First-principles data

With PET-OMAD-S (machine-learned potential), we obtain for monoclinic LaLuW₂O₈ (C2) a bulk elastic modulus of 98 GPa.